## Ca-doped polar orthorhombic HfO2 (Pca2₁) with Ca on 3.12% of cation sites and charge-compensating vacancies on 1.56% of O sites, (111) layer strained biaxially by +3%, random alloy modelled by a single Hf31CaO63 SQS, no domain walls, long axis as 1 and polarization direction as 3, fluorite taken as the nonpolar reference
r²SCAN results
remark: not checked against measurements
piezoelectric tensor element e31: -4.55 C m⁻²
piezoelectric tensor element e32: -2.55 C m⁻²
piezoelectric tensor element e15: -0.68 C m⁻²
piezoelectric tensor element e24: 0.53 C m⁻²

## polar o-Hf0.5Zr0.5O2 co-doped on the cation sublattice with La (6.25%) and P (6.25%), fully relaxed (zero stress), one Hf14Zr14La2P2O64 SQS realization, single ferroelectric domain, Voigt axes 1 ∥ long lattice vector and 3 ∥ P counted from fluorite
GGA-PBEsol results
remark: not checked against measurements; the polar phase is strongly distorted; a more distorted form of the stress-free polar phase is lower
piezoelectric tensor element e31: 0.04 C m⁻²
piezoelectric tensor element e32: -3.76 C m⁻²
piezoelectric tensor element e15: 0.36 C m⁻²
piezoelectric tensor element e24: 0.24 C m⁻²

## polar orthorhombic (Pca21) Hf0.5Zr0.5O2 with Er on 12.5% of the cation sites and compensating vacancies on 3.12% of the O sites, stress-free, one quasi-random Hf14Zr14Er4O62 cell, single domain, axis 1 the long one and 3 along the polarization as counted from fluorite
r²SCAN+rVV10 results
remark: not checked against measurements
piezoelectric tensor element e31: 0.06 C m⁻²
piezoelectric tensor element e32: -1.14 C m⁻²
piezoelectric tensor element e15: 0.23 C m⁻²
piezoelectric tensor element e24: 0.75 C m⁻²

## polar orthorhombic (Pca21) Hf0.5Zr0.5O2 with Si on 6.25% of the cation sites and uncompensated vacancies on 3.12% of the O sites, stress-free, one quasi-random Hf15Zr15Si2O62 cell, single domain, axis 1 the long one and 3 along the polarization as counted from fluorite
r²SCAN results
remark: not checked against measurements; the polar phase is strongly distorted
piezoelectric tensor element e31: -1.90 C m⁻²
piezoelectric tensor element e32: -1.25 C m⁻²
piezoelectric tensor element e15: -0.28 C m⁻²
piezoelectric tensor element e24: 0.64 C m⁻²

## wz-AlN:Mg,Ta with 33.3% Mg and 16.7% Ta as percentages of all cation sites, single-domain, fully relaxed Al24Mg16Ta8N48 supercell, one special quasi-random structure
GGA-PBEsol results
remark: not checked against measurements
piezoelectric tensor element e31: -0.61 C m⁻²
piezoelectric tensor element e15: -0.19 C m⁻²
effective thin-film piezoelectric coefficient e31,f: -4.01 C m⁻²

## polar orthorhombic (Pca21) Hf0.5Zr0.5O2 with La on 12.5% of the cation sites and compensating vacancies on 3.12% of the O sites, (111) film at 0% biaxial strain, one quasi-random Hf14Zr14La4O62 cell, single domain, axis 1 the long one and 3 along the polarization as counted from fluorite
r²SCAN+rVV10 results
remark: not checked against measurements
piezoelectric tensor element e31: -1.46 C m⁻²
piezoelectric tensor element e32: -1.65 C m⁻²
piezoelectric tensor element e15: 0.16 C m⁻²
piezoelectric tensor element e24: 0.54 C m⁻²

## Sc-doped polar orthorhombic Hf0.5Zr0.5O2 (Pca2₁) with Sc on 12.5% of cation sites and charge-compensating vacancies on 3.12% of O sites, (111) layer strained biaxially by -2%, random alloy modelled by a single Hf14Zr14Sc4O62 SQS, no domain walls, long axis as 1 and polarization direction as 3, fluorite taken as the nonpolar reference
r²SCAN results
remark: not checked against measurements; the polar phase is strongly distorted
piezoelectric tensor element e31: 1.76 C m⁻²
piezoelectric tensor element e32: -2.03 C m⁻²
piezoelectric tensor element e15: 0.32 C m⁻²
piezoelectric tensor element e24: 1.20 C m⁻²

## Y-doped polar orthorhombic Hf0.5Zr0.5O2 (Pca2₁) with Y on 12.5% of cation sites and charge-compensating vacancies on 3.12% of O sites, fully relaxed (zero stress), one Hf14Zr14Y4O62 SQS realization, single ferroelectric domain, Voigt axes 1 ∥ long lattice vector and 3 ∥ P counted from fluorite
r²SCAN+rVV10 results
remark: not checked against measurements
piezoelectric tensor element e31: 0.08 C m⁻²
piezoelectric tensor element e32: -1.13 C m⁻²
piezoelectric tensor element e15: 0.23 C m⁻²
piezoelectric tensor element e24: 0.75 C m⁻²

## polar orthorhombic (Pca2_1) Hf0.5Zr0.5O2, Gd on 12.5% of cation sites, Ce on 6.25% of cation sites, compensating O vacancies on 3.12% of O sites, fully relaxed (zero stress), one Hf13Zr13Gd4Ce2O62 SQS realization, single ferroelectric domain, Voigt axes 1 ∥ long lattice vector and 3 ∥ P counted from fluorite
r²SCAN+rVV10 results
remark: not checked against measurements; the polar phase is strongly distorted; a more distorted form of the stress-free polar phase is lower
piezoelectric tensor element e31: 1.81 C m⁻²
piezoelectric tensor element e32: 0.14 C m⁻²
piezoelectric tensor element e15: 0.14 C m⁻²
piezoelectric tensor element e24: 1.05 C m⁻²

## Ba-doped polar orthorhombic Hf0.5Zr0.5O2 (Pca2₁) with Ba on 3.12% of cation sites and charge-compensating vacancies on 1.56% of O sites, (001) layer strained biaxially by -2%, random alloy modelled by a single Zr16Hf15BaO63 SQS, no domain walls, long axis as 1 and polarization direction as 3, fluorite taken as the nonpolar reference
GGA-PBEsol results
remark: not checked against measurements
piezoelectric tensor element e31: -0.81 C m⁻²
piezoelectric tensor element e32: -1.76 C m⁻²
piezoelectric tensor element e15: -0.05 C m⁻²
piezoelectric tensor element e24: 0.77 C m⁻²

## Ca-doped polar orthorhombic ZrO2 (Pca2₁) with Ca on 9.38% of cation sites and charge-compensating vacancies on 4.69% of O sites, fully relaxed (zero stress), one Zr29Ca3O61 SQS realization, single ferroelectric domain, Voigt axes 1 ∥ long lattice vector and 3 ∥ P counted from fluorite
LDA results
remark: not checked against measurements; the polar phase is strongly distorted
piezoelectric tensor element e31: 0.13 C m⁻²
piezoelectric tensor element e32: -0.77 C m⁻²
piezoelectric tensor element e15: 0.26 C m⁻²
piezoelectric tensor element e24: 0.89 C m⁻²

## wurtzite AlN with Be on 12.5% of the cation sites and Zr on 12.5% of the cation sites, stress-free, one quasi-random Al36Be6Zr6N48 cell, single domain
GGA-PBEsol results
remark: not checked against measurements; linear only in small strains
piezoelectric tensor element e31: -0.79 C m⁻²
piezoelectric tensor element e15: -0.26 C m⁻²
effective thin-film piezoelectric coefficient e31,f: -1.93 C m⁻²

## polar orthorhombic (Pca2_1) ZrO2, Y on 12.5% of cation sites, Ge on 6.25% of cation sites, compensating O vacancies on 3.12% of O sites, fully relaxed (zero stress), one Zr26Y4Ge2O62 SQS realization, single ferroelectric domain, Voigt axes 1 ∥ long lattice vector and 3 ∥ P counted from fluorite
r²SCAN+rVV10 results
remark: not checked against measurements; the polar phase is strongly distorted
piezoelectric tensor element e31: 1.39 C m⁻²
piezoelectric tensor element e32: -0.78 C m⁻²
piezoelectric tensor element e15: 0.16 C m⁻²
piezoelectric tensor element e24: 0.93 C m⁻²

## Ga-doped polar orthorhombic Hf0.5Zr0.5O2 (Pca2₁) with Ga on 6.25% of cation sites and charge-compensating vacancies on 1.56% of O sites, (001) layer strained biaxially by -3%, random alloy modelled by a single Hf15Zr15Ga2O63 SQS, no domain walls, long axis as 1 and polarization direction as 3, fluorite taken as the nonpolar reference
r²SCAN+rVV10 results
remark: not checked against measurements
piezoelectric tensor element e31: -0.11 C m⁻²
piezoelectric tensor element e32: -1.81 C m⁻²
piezoelectric tensor element e15: 0.13 C m⁻²
piezoelectric tensor element e24: 1.01 C m⁻²

## La-doped polar orthorhombic Hf0.5Zr0.5O2 (Pca2₁) with La on 6.25% of cation sites and charge-compensating vacancies on 1.56% of O sites, (001) layer strained biaxially by -3%, random alloy modelled by a single Hf15Zr15La2O63 SQS, no domain walls, long axis as 1 and polarization direction as 3, fluorite taken as the nonpolar reference
GGA-PBEsol results
remark: not checked against measurements
piezoelectric tensor element e31: -0.46 C m⁻²
piezoelectric tensor element e32: -1.57 C m⁻²
piezoelectric tensor element e15: 0.05 C m⁻²
piezoelectric tensor element e24: 0.81 C m⁻²

## wurtzite GaN doped with 16.7% B on the cation sites, (0001) film, biaxial strain ε = -1%, one Ga40B8N48 quasirandom cell, no domain walls
GGA-PBEsol results
remark: not checked against measurements
piezoelectric tensor element e31: -0.53 C m⁻²
piezoelectric tensor element e15: -0.31 C m⁻²
effective thin-film piezoelectric coefficient e31,f: -0.49 C m⁻²

## wurtzite ZnO with Be on 50% of the cation sites, stress-free, one quasi-random Zn24Be24O48 cell, single domain
HSE results
remark: not checked against measurements
piezoelectric tensor element e31: -0.45 C m⁻²
piezoelectric tensor element e15: -0.23 C m⁻²
effective thin-film piezoelectric coefficient e31,f: -0.39 C m⁻²

## Si-doped polar orthorhombic Hf0.5Zr0.5O2 (Pca2₁) with Si on 6.25% of cation sites, (001) layer strained biaxially by -3%, random alloy modelled by a single Hf15Zr15Si2O64 SQS, no domain walls, long axis as 1 and polarization direction as 3, fluorite taken as the nonpolar reference
LDA results
remark: not checked against measurements
piezoelectric tensor element e31: -0.45 C m⁻²
piezoelectric tensor element e32: -1.65 C m⁻²
piezoelectric tensor element e15: 0.09 C m⁻²
piezoelectric tensor element e24: 0.89 C m⁻²

## polar o-HfO2 co-doped on the cation sublattice with Sc (9.38%) and P (9.38%), fully relaxed (zero stress), one Hf26Sc3P3O64 SQS realization, single ferroelectric domain, Voigt axes 1 ∥ long lattice vector and 3 ∥ P counted from fluorite
r²SCAN results
remark: not checked against measurements
piezoelectric tensor element e31: -1.81 C m⁻²
piezoelectric tensor element e32: -1.25 C m⁻²
piezoelectric tensor element e15: -0.18 C m⁻²
piezoelectric tensor element e24: 0.68 C m⁻²

## Sb-doped polar orthorhombic Hf0.5Zr0.5O2 (Pca2₁) with Sb on 12.5% of cation sites and charge-compensating vacancies on 3.12% of O sites, fully relaxed (zero stress), one Hf14Zr14Sb4O62 SQS realization, single ferroelectric domain, Voigt axes 1 ∥ long lattice vector and 3 ∥ P counted from fluorite
GGA-PBEsol results
remark: not checked against measurements
piezoelectric tensor element e31: -1.98 C m⁻²
piezoelectric tensor element e32: -1.74 C m⁻²
piezoelectric tensor element e15: -0.61 C m⁻²
piezoelectric tensor element e24: 0.69 C m⁻²

## Y-doped polar orthorhombic HfO2 (Pca2₁) with Y on 12.5% of cation sites and charge-compensating vacancies on 3.12% of O sites, (111) layer strained biaxially by +2%, random alloy modelled by a single Hf28Y4O62 SQS, no domain walls, long axis as 1 and polarization direction as 3, fluorite taken as the nonpolar reference
GGA-PBEsol results
remark: not checked against measurements
piezoelectric tensor element e31: -0.93 C m⁻²
piezoelectric tensor element e32: -1.37 C m⁻²
piezoelectric tensor element e15: -0.03 C m⁻²
piezoelectric tensor element e24: 1.16 C m⁻²

## Mg-doped polar orthorhombic ZrO2 (Pca2₁) with Mg on 9.38% of cation sites and charge-compensating vacancies on 4.69% of O sites, fully relaxed (zero stress), one Zr29Mg3O61 SQS realization, single ferroelectric domain, Voigt axes 1 ∥ long lattice vector and 3 ∥ P counted from fluorite
r²SCAN results
remark: not checked against measurements; a more distorted form of the stress-free polar phase is lower
piezoelectric tensor element e31: -0.31 C m⁻²
piezoelectric tensor element e32: -1.04 C m⁻²
piezoelectric tensor element e15: 0.11 C m⁻²
piezoelectric tensor element e24: 0.87 C m⁻²

## w-Al0.67Sc0.33N:(Be,O) with Be substituting 8.33% of cations and O substituting 8.33% of anions, single-domain, fully relaxed Al28Sc16Be4N44O4 supercell, one special quasi-random structure
HSE results
remark: not checked against measurements
piezoelectric tensor element e31: -0.64 C m⁻²
piezoelectric tensor element e15: -0.20 C m⁻²
effective thin-film piezoelectric coefficient e31,f: -2.13 C m⁻²

## Mg-doped polar orthorhombic ZrO2 (Pca2₁) with Mg on 3.12% of cation sites and charge-compensating vacancies on 1.56% of O sites, (001) layer strained biaxially by -3%, random alloy modelled by a single Zr31MgO63 SQS, no domain walls, long axis as 1 and polarization direction as 3, fluorite taken as the nonpolar reference
r²SCAN+rVV10 results
remark: not checked against measurements
piezoelectric tensor element e31: -0.21 C m⁻²
piezoelectric tensor element e32: -2.23 C m⁻²
piezoelectric tensor element e15: 0.05 C m⁻²
piezoelectric tensor element e24: 0.93 C m⁻²